Simulation summary

r2SCAN+rVV10 shifted to the HSE06 gap run on monoclinic KTl2Cl4 (C2/m) finished: theoretical offset of the absorption onset above the band gap = 0.47 eV, absorption threshold for vertical transitions at α = 10 μm⁻¹ = 4.59 eV, α_direct at λ = 589 nm = 0.00 per μm, ideal solar cell efficiency for a 0.5 μm thick absorber with direct absorption only = 5.8 %